YBi3Se6 (P21/m)
functional: r2SCAN+rVV10
formation energy: -0.85 eV/atom

MnZr(BO3)2 (R-3, No. 148)
functional: r2SCAN+U
formation energy: -2.92 eV/atom

K2(H3PO4)(SeO4) (Pc)
functional: r2SCAN
formation energy: -1.61 eV/atom

Sr2Cu(AsO4)2 (C2/m, No. 12)
functional: r2SCAN+U
formation energy: -2.13 eV/atom

C14H19NO5 (P1)
functional: r2SCAN+rVV10
formation energy: -0.32 eV/atom

TaCoNiIr (Pmmm)
functional: r2SCAN
formation energy: -0.41 eV/atom

CuAmOTe (P4/nmm, No. 129)
functional: r2SCAN
formation energy: -1.72 eV/atom

Sr8PdZn2 (C2/m, No. 12)
functional: r2SCAN+rVV10
formation energy: -0.11 eV/atom

La2Cu3SnGe4 (P-4m2, No. 115)
functional: r2SCAN
formation energy: -0.46 eV/atom

Ca2LaPtO6 (P21/c, No. 14)
functional: r2SCAN
formation energy: -2.39 eV/atom

CaCuAuGe2 (I-4m2, No. 119)
functional: r2SCAN
formation energy: -0.43 eV/atom

Cs3HgZn2F9 (P-3m1, No. 164)
functional: r2SCAN
formation energy: -2.58 eV/atom

Na4Cu2S3 (I41/a, No. 88)
functional: r2SCAN
formation energy: -0.96 eV/atom

cis-diamminedichloroplatinum(II)
functional: r2SCAN+rVV10
formation energy: -0.58 eV/atom
expt.: formation enthalpy -467.4 kJ/mol (298 K, cis isomer)

ZrCu2Al5 (I4/mmm)
functional: r2SCAN
formation energy: -0.37 eV/atom

KCuPu2Cl8 (P-1, No. 2)
functional: r2SCAN+rVV10
formation energy: -2.12 eV/atom

ZnAl4 (R-3m, No. 166)
functional: r2SCAN
formation energy: 0.02 eV/atom

Co4Ta2O9 (P-3c1)
functional: r2SCAN+U
formation energy: -2.18 eV/atom

TiCo4Zn3 (I4/mmm, No. 139)
functional: r2SCAN
formation energy: -0.09 eV/atom

TlCuSc2S4 (Cmcm, No. 63)
functional: r2SCAN
formation energy: -1.52 eV/atom

C9H11N3S2 (P-1, No. 2)
functional: r2SCAN+rVV10
formation energy: 0.00 eV/atom

Y5Ru2Ga (I4/mcm, No. 140)
functional: r2SCAN
formation energy: -0.41 eV/atom

CuS (copper(II) sulfide) (F-43m, No. 216)
functional: r2SCAN
formation energy: -0.28 eV/atom
expt.: CuS (hexagonal, P63/mmc): formation enthalpy -53 kJ/mol

YAgOS (Pcca, No. 54)
functional: r2SCAN
formation energy: -2.19 eV/atom